The reaction Si-Si + H2 → Si-H + H-Si of one molecule with one Si-Si bond in hydrogenated amorphous silicon, with 10% H (modelled as H12Si108) (at one 2.43 Å bond picked for a low product, with the attacked Si bonded to 4 Si, and the leaving Si to 4 Si at angles of 62°, 91° and 119° to the bond) was studied in r²SCAN on r²SCAN+rVV10 geometries (remark: the same calculation in r2SCAN+rVV10 missed its lab check on reaction energies; a learned potential made the glass; some cells of the glass have a lower form), where its ΔE_rxn (vs. free molecule + empty glass, negative = favourable) equals -1.23 eV. Within harmonic transition-state theory on r²SCAN+rVV10//rev-vdW-DF2, the reaction Ti(N(CH3)2)2(NH2)Cl2* → Ti(N(CH3)2)2(NH)Cl2* + H* on N/Ti-terminated TiN(100) (remark: the same calculation in rev-vdW-DF2 missed its lab check on barriers) is found to have a log10 k_fwd (s⁻¹) at 200 °C of 1.6, a log10 k_fwd (s⁻¹) at 300 °C of 3.5, a log10 k_fwd (s⁻¹) at 400 °C of 4.9 and a log10 of the reverse rate coefficient in s⁻¹ per surface site at 300 °C, for unit coverages of the reacting species of 5.5. Within HISS, near-interface Mg_Zn plus H in an a-HfO₂/a-InGaZn₄O₇ stack (2.3 Å into the amorphous InGaZn4O7 from interface 1) (remark: one site in one model; not checked against measurements) is found to have an energy required to remove the H atom to a free atom, with the Fermi level at the VBM of amorphous InGaZn₄O₇ of 6.25 eV, an energy released on binding a free H atom, with the Fermi level at mid-gap of amorphous InGaZn₄O₇ of 4.55 eV and a binding energy of H relative to a free H atom (positive if bound), Fermi level at the CBM of amorphous InGaZn₄O₇ of 2.85 eV. Within r2SCAN, a substitutional vanadium impurity at the Hf site in monoclinic HfO₂ in P2₁/c, monoclinic (net spin 2 μB at charge -1 and 3 μB at charge -2) (remark: this method missed its lab check) is found to have a (−/2−) charge transition level above the VBM of 3.93 eV and a (−/2−) charge transition level below the CBM of 0.66 eV. Within a mean-field microkinetic model on rev-vdW-DF2 (worse than guessing on published processes), thermal ALD of TaSi₂ on Si-terminated TaSi₂(101̄2) using TaF₅ and then SiH₂Cl₂ (doses: 10 Pa for 2 s then 100 Pa for 10 s, with 5 s purges) (remark: this model missed its lab check; some by-products' volatility is assumed; saturation is unsure, as dense layers rebuild the surface; a dose's limit may be the assumed depth at some temperatures) is found to have an onset temperature of the ALD window in a scan from 50 to 400 °C of 150 °C and an ALD process window, max. temperature (50–400 °C scanned) of 400 °C. Within r²SCAN molecular dynamics, the recoil ejection of SiH from the surface of H-terminated Si₀.₅Ge₀.₅(100)-(2×1) (one H per dimer atom) (kick along the outward normal to the group SiH as a whole, which has 3 Si-Ge bonds to the surface and whose Si lies 1.47 Å below the highest atom, 1.22 nm² cell at 0 K, one trajectory after a recoil of 8.318 eV) is found to have a maximum atomic displacement in the slab as the SiH clears the surface of 0.96 Å. Within DD-RSH-CAM, Si_{F} in rutile MgF₂ (remark: the host's gap may be too wide) is found to have a (2−/3−) charge transition level above the VBM of 12.78 eV and a (2−/3−) charge transition level below the CBM of 1.43 eV. Within rev-vdW-DF2, CH₃N(CH)CH₂ adsorbed on the (100) facet of RuAl with Al as the terminating layer (remark: this method missed its lab check) is found to have a formation energy relative to CH₄(g), NH₃(g) and H₂(g) of 2.92 eV. Within RPBE//r²SCAN+rVV10, the reaction La* + PMe3(g) → La(PMe3)* at a top La atom (originally bonded to 8 Cl) on LaCl3(10-10) (1.96 nm² cell) (remark: not checked against measurements) is found to have a ligand uptake energy (negative = exothermic) of -0.40 eV. Within detailed balance with unit sticking on rev-vdW-DF2, N(CH₃)₃ adsorbed on the (110) facet of Al₃Ti with Al as the terminating layer (remark: this method missed its lab check on binding energies) is found to have a log10 k_des (s⁻¹) at 200 °C of 6.6, a log10 k_des (s⁻¹) at 300 °C of 8.3 and a log10 k_des (s⁻¹) at 400 °C of 9.4. Within rev-vdW-DF2, N₂H₄ adsorbed on the Mo(111) surface is found to have a minimum bond length from adsorbed-species nitrogen to surface molybdenum of 2.40 Å, a maximum N–H bond distance in the adsorbate of 1.04 Å and an internal N-N bond length of the adsorbate of 1.47 Å. GaAs (F-43m) with Zn on 3.7% of the Ga sites (8.1×10²⁰ cm⁻³) (periodic array of neutral dopants, at the undoped r2SCAN lattice, no spin-orbit coupling) was studied in LAK on r²SCAN geometries (remark: not checked against measurements), where its doped-to-undoped band velocity ratio at the Fermi surface, corrected for supercell band folding equals 0.99, its fraction of spectral weight remaining in the unfolded band at the Fermi surface (FS) equals 94 %, its projection of the band onto Zn atoms at the Fermi surface equals 3.2 % and its replaced-atom character of the undoped band at the Fermi surface equals 1.1 %.